| crystal | system | method | remark | ¹¹⁵In nuclear quadrupole coupling constant (C_Q) [MHz] |
|---|---|---|---|---|
| amorphous In-Ga-Zn oxide (In:Ga:Zn = 1:2:1) | In atom (bonded to 6 O; 3.61 Å from the defect) at interstitial H (charge -1; as a hydroxyl; nearest metals Ga at 2.2 Å, Zn at 2.4 Å, Zn at 2.5 Å, Ga at 2.5 Å and Zn at 2.6 Å) | HSE06 on r2SCAN geometries | such values missed their lab check, which had only other elements; a learned potential made the glass; metals trap two of the electrons, and in HSE06 such forms are almost never as stable as charge +1; includes a lasting rearrangement of the glass | 93 |